Simulation summary

| Compound | System | Theory | Remark | Result |
|---|---|---|---|---|
| an extra Ir atom in amorphous Ti42C17N41 | relaxed from the largest voids, mean over sites | RPBE on r²SCAN geometries | the same calculation in r2SCAN missed its lab check; a learned potential made the glass; single hops understate the barrier to diffusion | Em of the easiest single hop 1.26 eV; insertion energy at the transition state of the easiest hop, with respect to bulk Ir 2.22 eV |
| interstitially incorporated Ru in amorphous W64B20N16 | starting positions at the largest voids, after relaxation, mean over sites | RPBE on r²SCAN geometries | the same calculation in r2SCAN missed its lab check; a learned potential made the glass; single hops understate the barrier to diffusion | Em of the easiest single hop 1.81 eV; insertion energy at the transition state of the easiest hop, with respect to bulk Ru 2.48 eV |
| interstitially incorporated Ti in amorphous MoN | starting positions at the largest voids, after relaxation, mean over sites | RPBE on r²SCAN geometries | the same calculation in r2SCAN missed its lab check; a learned potential made the glass; single hops understate the barrier to diffusion | Em of the easiest single hop 1.33 eV; insertion energy at the transition state of the easiest hop, with respect to bulk Ti -0.44 eV |
| interstitially incorporated Ga in amorphous Ta4N5 | starting positions at the largest voids, after relaxation, mean over sites | RPBE on r²SCAN geometries | the same calculation in r2SCAN missed its lab check; a learned potential made the glass; the glass settled further at some sites; some hops end in hardly any well; other atoms move most in some hops; some hops don't start from their lowest state; single hops understate the barrier to diffusion | Em of the easiest single hop 1.05 eV; insertion energy at the transition state of the easiest hop, with respect to bulk Ga 2.41 eV |
| interstitially incorporated Ag in amorphous NbN | starting positions at the largest voids, after relaxation, mean over sites | RPBE on r²SCAN geometries | the same calculation in r2SCAN missed its lab check; a learned potential made the glass; the glass settled further at some sites; other atoms move most in some hops; some hops don't start from their lowest state; single hops understate the barrier to diffusion | Em of the easiest single hop 1.98 eV; insertion energy at the transition state of the easiest hop, with respect to bulk Ag 3.65 eV |
| interstitially incorporated Ti in amorphous Ti47N33O20 | starting positions at the largest voids, after relaxation, mean over sites | RPBE on r²SCAN geometries | the same calculation in r2SCAN missed its lab check; a learned potential made the glass; single hops understate the barrier to diffusion | Em of the easiest single hop 1.31 eV; insertion energy at the transition state of the easiest hop, with respect to bulk Ti 0.78 eV |
| interstitially incorporated Cu in amorphous W36Si14N50 | starting positions at the largest voids, after relaxation, mean over sites | PBEsol on r²SCAN geometries | the same calculation in r2SCAN missed its lab check; a learned potential made the glass; the glass settled further at some sites; single hops understate the barrier to diffusion | Em of the easiest single hop 0.79 eV; insertion energy at the transition state of the easiest hop, with respect to bulk Cu 1.15 eV |
| interstitially incorporated B in amorphous Ta50Si20N30 | starting positions at the largest voids, after relaxation, mean over sites | RPBE on r²SCAN geometries | the same calculation in r2SCAN missed its lab check; a learned potential made the glass; the glass settled further at some sites; some hops don't start from their lowest state; single hops understate the barrier to diffusion | Em of the easiest single hop 0.86 eV; insertion energy at the transition state of the easiest hop, with respect to bulk B 1.27 eV |
| interstitially incorporated Bi in amorphous Ti42C17N41 | starting positions at the largest voids, after relaxation, mean over sites | PBEsol on r²SCAN geometries | the same calculation in r2SCAN missed its lab check; a learned potential made the glass; the glass settled further at some sites; single hops understate the barrier to diffusion | Em of the easiest single hop 1.90 eV; insertion energy at the transition state of the easiest hop, with respect to bulk Bi 3.00 eV |
| interstitially incorporated Y in amorphous Ta4N5 | starting positions at the largest voids, after relaxation, mean over sites | RPBE on r²SCAN geometries | the same calculation in r2SCAN missed its lab check; a learned potential made the glass; the glass settled further at some sites; single hops understate the barrier to diffusion | Em of the easiest single hop 1.95 eV; insertion energy at the transition state of the easiest hop, with respect to bulk Y 0.40 eV |
| an extra Ag atom in amorphous W4N | relaxed from the largest voids, mean over sites | PBEsol on r²SCAN geometries | the same calculation in r2SCAN missed its lab check; a learned potential made the glass; the glass settled further at some sites; single hops understate the barrier to diffusion | Em of the easiest single hop 2.43 eV; insertion energy at the transition state of the easiest hop, with respect to bulk Ag 4.02 eV |
| interstitially incorporated Rh in amorphous Ta75Si25 | starting positions at the largest voids, after relaxation, mean over sites | PBEsol on r²SCAN geometries | the same calculation in r2SCAN missed its lab check; a learned potential made the glass; single hops understate the barrier to diffusion | Em of the easiest single hop 1.08 eV; insertion energy at the transition state of the easiest hop, with respect to bulk Rh 0.95 eV |
| interstitially incorporated Ir in amorphous TiB2 | starting positions at the largest voids, after relaxation, mean over sites | r2SCAN | this method missed its lab check; a learned potential made the glass; the glass settled further at some sites; some hops end in hardly any well; single hops understate the barrier to diffusion | Em of the easiest single hop 2.02 eV; insertion energy at the transition state of the easiest hop, with respect to bulk Ir 0.94 eV |
| interstitially incorporated W in amorphous W36Si14N50 | starting positions at the largest voids, after relaxation, mean over sites | RPBE on r²SCAN geometries | the same calculation in r2SCAN missed its lab check; a learned potential made the glass; the glass settled further at some sites; other atoms move most in some hops; single hops understate the barrier to diffusion | Em of the easiest single hop 1.58 eV; insertion energy at the transition state of the easiest hop, with respect to bulk W 2.29 eV |
| interstitially incorporated Na in amorphous Ti42C17N41 | starting positions at the largest voids, after relaxation, mean over sites | RPBE on r²SCAN geometries | the same calculation in r2SCAN missed its lab check; a learned potential made the glass; single hops understate the barrier to diffusion | Em of the easiest single hop 0.86 eV; insertion energy at the transition state of the easiest hop, with respect to bulk Na 1.02 eV |
| an extra Sn atom in amorphous Ti37Al27C36 | relaxed from the largest voids, mean over sites | r2SCAN | this method missed its lab check; a learned potential made the glass; other atoms move most in some hops; some hops don't start from their lowest state; single hops understate the barrier to diffusion | Em of the easiest single hop 1.24 eV; insertion energy at the transition state of the easiest hop, with respect to bulk Sn 2.58 eV |